DFT results

Na3Dy2B3O9 (space group Amm2) was studied in r2SCAN, where its volume equals 11 Å³/atom.

Within r2SCAN, CuPt3Sr2Sb4 (space group P-4m2) is found to have a quadrupole coupling size (Cu) of 4.96 MHz and a highest NQR line (Cu) of 2.48 MHz.

NH4CH2O2N (space group Ibam) was studied in r2SCAN+rVV10, where its electron mass (along b) equals 0.62 m_e, its electron mass (along a) equals 0.63 m_e and its electron mass (along c) equals 0.73 m_e.

Cs2U2O7 (space group C2/m) was studied in r2SCAN, where its bulk over shear modulus equals 2.53, its longitudinal sound speed equals 3.57 km/s, its transverse sound speed equals 1.82 km/s, its mean sound speed equals 2.03 km/s, its Debye temperature equals 224 K and its minimum lattice thermal conductivity equals 0.55 W/(m K).

Within r2SCAN, Sn3Rh9Y3B2 (space group P-62m) is found to have a states at the Fermi level per eV per atom of its element (Y 4d) of 0.22, a states at the Fermi level per eV per atom of its element (Rh 4d) of 0.33, a states at the Fermi level per eV per atom of its element (Sn 5s) of 0.022, a states at the Fermi level per eV per atom of its element (Sn 5p) of 0.20 and a states at the Fermi level per eV per atom of its element (B 2p) of 0.13.

NbTaCS2 (space group P3m1) was studied in r2SCAN+rVV10, where its reflectance (450 nm) equals 37 %, its reflectance (550 nm) equals 31 %, its reflectance (633 nm) equals 25 % and its reflectance (650 nm) equals 26 %.

Within r2SCAN, Bi3ScO6 (space group R-3) is found to have a bulk modulus of 74 GPa.

Within r2SCAN, Bi3In12Zn (space group P4/mmm) is found to have a wavelength (dip in reflectance) of 570 nm and a reflectance (dip in reflectance) of 81 %.

Within r2SCAN+rVV10, Na2AgPuBr8 (space group P2/m) is found to have a theoretical band gap with spin-orbit coupling of 0.00 eV.

TlInI2 (space group Amm2) was studied in r2SCAN+rVV10, where its elastic constant (C11) equals 25.4 GPa, its elastic constant (C12) equals 19.6 GPa, its elastic constant (C13) equals 10.0 GPa, its elastic constant (C22) equals 29.1 GPa, its elastic constant (C23) equals 10.9 GPa and its elastic constant (C33) equals 35.4 GPa.

AuNi2Mg2Sc5 (space group P4/mbm) was studied in r2SCAN, where its plasma frequency equals 2.78 eV, its rms Fermi velocity equals 3.07 ×10⁵ m/s, its resistivity times mean free path equals 22.3 ×10⁻¹⁶ Ω m², its lowest plasma frequency equals 2.24 eV, its highest plasma frequency equals 3.63 eV and its resistivity times mean free path along best axis equals 15.4 ×10⁻¹⁶ Ω m².

MoZrO4 (space group C2/m) was studied in r2SCAN+U, where its shear modulus equals 95.7 GPa, its Young's modulus equals 251 GPa, its Poisson ratio equals 0.31, its density equals 5.66 g/cm³, its hydrostatic bulk modulus equals 217 GPa and its universal anisotropy index equals 2.1.

Within r2SCAN+rVV10, CoFrS2 (space group Immm) is found to have a mean Bader basin volume (Fr) of 41.0 Å³, a mean Bader basin volume (Co) of 11.5 Å³ and a mean Bader basin volume (S) of 31.1 Å³.

Within r2SCAN, NiPd2Sn4 (space group R-3m) is found to have a plasma frequency of 6.32 eV, a rms Fermi velocity of 9.64 ×10⁵ m/s, a resistivity times mean free path of 12.0 ×10⁻¹⁶ Ω m², a lowest plasma frequency of 4.53 eV, a highest plasma frequency of 7.05 eV and a resistivity times mean free path along best axis of 9.75 ×10⁻¹⁶ Ω m².

Within HSE06, SrRuB2O6 (space group R-3) is found to have a theoretical band gap of 2.1 eV.

Within r2SCAN, Hf (space group Cmcm) is found to have a plasma frequency of 3.59 eV, a rms Fermi velocity of 3.39 ×10⁵ m/s, a resistivity times mean free path of 13.7 ×10⁻¹⁶ Ω m², a lowest plasma frequency of 3.31 eV, a highest plasma frequency of 3.85 eV and a resistivity times mean free path along best axis of 11.5 ×10⁻¹⁶ Ω m².